crystal, space group, case, theory, result
Ca2Al4Si5O18, Cccm, -, DFT-r2SCAN, ρ 2.45 g/cm³; decomposition energy (negative if stable) 23 meV atom⁻¹; atomization energy per atom 6.41 eV/atom
Ge3P4, I-42m, -, DFT-r2SCAN, mean atomic volume 20.6 Å³/atom
V3Al2C, "P4132, #213", -, isotropic Eliashberg theory in r2SCAN, "isotropic Eliashberg T_c (r2SCAN, SOC-corrected where applicable) 0.4 K"
CoCr2Se4, "C2/m, #12", -, DFT-r2SCAN, ρ 5.98 g/cm³; decomposition energy (negative if stable) 35 meV atom⁻¹; atomization energy per atom 3.79 eV/atom
pyrite-type RhTe2, -, (110)-oriented surface, DFT-r2SCAN, work function 4.82 eV
β-NaMnO2, -, start: r²SCAN, spin-polarised G0W0 from r2SCAN (with PBEsol+U's spin-orbit coupling added), "spin–orbit-corrected G₀W₀(r²SCAN) bandgap 3.15 eV; CBM spin splitting (G0W0+SOC, r²SCAN starting point) 0.00 eV; spin-orbit-corrected offset of the lowest empty d level above E_C in single-shot GW starting from r2SCAN 0.00 eV"
Zr2CO, "C2/c, #15", -, DFT-r2SCAN, E_f -1.95 eV/atom
Li2Pd3Au7, "Fmmm, #69", -, DFT-r2SCAN, bulk modulus K 133 GPa
CaLu2Te4, "P2/m, #10", -, r2SCAN+rVV10, mean atomic volume 32.9 Å³/atom
PdAg5, "Cmmm, #65", (001)-oriented surface, DFT-r2SCAN, surface energy σ 1.13 J/m²
wolframite-type MgWO4, P2/c, gap: G0W0, "MPB, on r2SCAN with the gap of G0W0 from r2SCAN", min. wavelength for anomalous dispersion (negative β_2) in a waveguide 583 nm
MgBe2Se3, Cc, -, strained cells' stresses (r2SCAN+rVV10), longitudinal modulus M passed to AMSET 116 GPa